Calculated properties

compound & space group & case & theory & work function Φ [eV] \\
\hline
Y2ZnAl & P4/mmm & (1 1 0) face, 5.0 Å film & HSE12+SOC & 3.4 \\